DFT results

* YbSn (P4/mmm): GGA-PBEsol modulus of rigidity (G) 31 GPa, Young's modulus 78 GPa
* Fe₄BSb₂ (I4/mcm): r²SCAN incompressibility 91 GPa